Simulation summary

Within r2SCAN meta-GGA, Sc5Pd9Si7 (space group P-6) is found to have an average partial charge on scandium by Bader partitioning of 1.62 e, an average partial charge on palladium by Bader partitioning of -0.91 e and an average partial charge on silicon by Bader partitioning of 0.01 e.